First-principles data

| Crystal | Symmetry | Case | Method | Remark | Result | lab value |
|---|---|---|---|---|---|---|
| ordered Si0.5Ge0.5 | No. 166 | - | DFT (LDA) | - | elastic constant C33 178.0 GPa; elastic constant C44 52.09 GPa | - |
| Ti3N2O3 | No. 36 | +2.4% biaxial (001) strain at constant perpendicular cell length | DFT-PBE | - | calculated band gap 1.8 eV | - |
| TaWMo2Se8 | No. 156 | - | GFN1-xTB (tight binding) | - | calculated band gap 0.0 eV | - |
| ordered Zr0.5Ti0.5Si | No. 31 | (001) in-plane biaxial strain of +0.5% | MACE-MPA-0 (machine-learned potential) | - | volume 16 Å³ per atom | - |
| CoNi3 | No. 139 | +2% uniaxial deformation along [001] | DFT (LDA) | - | magnetic moment 0.8 μB per atom | unstrained Co0.25Ni0.75 (alloy, Fm-3m): saturation moment per atom 0.89 μB |
| WPt | Pmma | - | DFT-r2SCAN | - | volume 15 Å³ per atom | - |
| LaNiAl2 | Cmmm | +1.5% biaxial strain in the (001) plane | vdW-DF-cx | - | density of states within about 0.2 eV of the Fermi level 0.811 states/eV per atom | - |
| GaS | - | 2D slab | DFT-PBEsol | - | ionization energy 6.3 eV | - |
| TiNbGe2 | No. 65 | - | LAK | doubtful: it includes the strain energy of another functional's geometry | formation energy -0.3 eV per atom | - |
| Y2ScInN4 | No. 10 | - | GW (G0W0@PBE) | - | calculated smallest direct gap 1.488 eV | - |
| Hf2TiS3Se3 | Cm | +0.75% biaxial strain in the (001) plane | DFT-HSE06 | - | calculated smallest direct gap 1.047 eV | - |
| ordered AlP0.25Sb0.75 | No. 115 | - | DFT-PBEsol | without LO-TO splitting | highest zone-center phonon 376 cm⁻¹ | - |